Computed values

Calculations on gaseous GaClI (name: chloroiodogallium) with binary-encounter-Bethe (BEB) theory on G0W0 levels//ωB97X-D3(BJ) (remark: not checked against measurements) yield a ⟨σ_ion v⟩ for Maxwellian electrons at kT_e = 2 eV of 5.4e-16 m³/s, a ⟨σ_ion v⟩ for Maxwellian electrons at kT_e = 3 eV of 4e-15 m³/s, a ⟨σ_ion v⟩ for Maxwellian electrons at kT_e = 5 eV of 2.3e-14 m³/s and a ⟨σ_ion v⟩ for Maxwellian electrons at kT_e = 10 eV of 1e-13 m³/s.
With PBEsol ΔSCF on r2SCAN geometries, we obtain for the (Mg_B + O_N) complex in BN in F-43m (charge 0, atom: Mg with 1 O at 1.81 Å and 3 N at 1.82 Å, part of the defect) (remark: such values missed their lab check, which had only other elements; the frozen core may make Mg's shifts 10 to 20% too large) a Mg 2p BE shift referenced to the magnesium-on-boron defect with charge -1 of 1.40 eV.